Computed values

At the r2SCAN+rVV10 level, C22H28Br2N4O2PdS2 (#2) shows a mean Br Bader volume of 36.3 Å^3. According to DFT-r2SCAN, La6Si2Sb (#71) has an E_f of -0.72 eV per atom.